Compound  Case  Theory  Closest Ti-F distance [Å]  Ti–N distance [Å]
gaseous TiF4(NH3)⁺  doublet, in loosely held pieces, cation of: amminetetrafluorotitanium  ωB97X-D3(BJ)  1.723  4.446
gaseous TiF4(NCMe)⁻  doublet, in loosely held pieces, anion of: (acetonitrile)tetrafluorotitanium  ωB97X-D3(BJ)  1.855  6.019